Formula	Symmetry	Theory	Remark	Electron effective mass [mₑ]
Cd4Hg2SSe2Te3	C2	r2SCAN+D3(BJ)	-	0.06
SrNb2O6 (strontium metaniobate)	C2/m	PBEsol	-	1.09
LuO4Sb	I4_1/a	optB86b-vdW	-	0.34
BaSe4SrTi	P2_1/m	r2SCAN+SOC	-	1.40
S6SbScZn2	R3	r²SCAN	doubtful	0.71
Sb2Te5	Fdd2	PBEsol	-	0.34
Cs5F4Cl	C2/m	PBEsol	-	0.41
BrCdF2K	P4/mmm	HSE06	-	0.36
ordered SrSn0.5Si0.5O3	P2_1	r²SCAN	-	0.47
NaLaAuAs	F-43m	PBEsol	doubtful: the gap is so narrow that the bands may be inverted	0.12
PbSeSnTe3Zn2	Pm	BEEF-vdW	doubtful	0.10
ordered Sc0.25In0.25Al0.5N	P2/m	r²SCAN	doubtful	0.59
BeCu2GeS4	I-42m	LDA	-	0.39
AsCs3S3	R3m	r2SCAN+D4	-	0.61
Mg2CdZnTe4	I-4	r2SCAN+D4	-	0.16
AsB4P2Sb	Pmm2	LMBJ	-	0.33
ordered Ba0.25Sr0.5Ca0.25O	Cmmm	SCAN+rVV10	-	0.53
ordered Ba0.75Ca0.25Te	P4/mmm	mTASK	-	0.42
Lu2Hf2O7 (lutetium hafnate)	C2/m	r2SCAN+D3(BJ)-ATM	-	0.46
H6KNa4Rb	C2/m	LDA	-	0.55
I4InLi2Tl	P2/m	r²SCAN	doubtful	0.40
ordered In0.5Ga0.5S0.25Se0.75	Pm	HLE17	-	0.20
ordered Sr0.5Ca0.5Te3	P-4	TASK	-	0.40
Cs2SnSe3	Cmcm	r²SCAN	-	0.77
ordered PbZnS0.5TeSe0.5	Pm	r²SCAN	-	0.26
ordered Cs0.5Rb0.5Al0.5Ga0.5S2	C2	r²SCAN	-	0.37
Pb2SSe2Sn	I4mm	r²SCAN	-	0.41
C7Si4Zr3	R3m	HSE12s+SOC	-	0.57
BiCs2LaS4	P2/m	LDA	-	0.38
CsTlIn2Br4	P2/m	r²SCAN	doubtful	0.41
ordered MgSb0.5As1.5	C2	PBEsol	-	0.21
MgO8S2Sr	R-3	HISS	-	0.50